InGa2Sb3 (C2221) by GGA-PBEsol (remark: doubtful) => crystallographic density D<sub>x</sub> 5.618 g/cm³